Calculated properties

We ran PBEsol on hexagonal diamond Si (P63/mmc) (at 2 GPa) and found that its ΔV/V is -2.019 %. We ran WC on cubic potassium metatantalate and found that its electron effective mass m* is 0.39 m_e. In the lab, KTaO3 (Pm-3m) shows an electron mass of 0.8 m_e (perovskite, density-of-states, Seebeck coefficient).